First-principles data

At the LDA level, Ba5SrPbSnO2 (P4/mmm) shows a density of 6.266 g/cm³, a mean distance to the nearest neighbour of 2.841 Å, a lattice constant a of 5.351 Å, a lattice constant c of 10.48 Å, a mean distance from Sr to its 2 nearest neighbours of 2.488 Å and a mean distance from Ba to its 2 nearest neighbours of 2.691 Å. At the PBEsol level, Sc2TaNbO8 (P2) shows a density of 5.883 g/cm³, a mean distance to the nearest neighbour of 1.948 Å, a lattice constant a of 4.808 Å, a lattice constant b of 5.673 Å, a lattice constant c of 5.091 Å and a β of the conventional cell of 91.30 °. At the PBE level, HfTiNb2O8 (C222) shows a density of 5.652 g/cm³, a mean distance to the nearest neighbour of 2.025 Å, a lattice constant a of 5.602 Å, a lattice constant b of 10.11 Å, a lattice constant c of 5.605 Å and a mean distance from Ti to its 6 nearest neighbours of 2.040 Å. According to r²SCAN, Sc3InO6 (Pc) has a density of 4.927 g/cm³, a mean distance to the nearest neighbour of 2.085 Å, a lattice constant a of 5.389 Å, a lattice constant b of 5.527 Å, a lattice constant c of 9.488 Å and a β of the conventional cell of 124.5 °.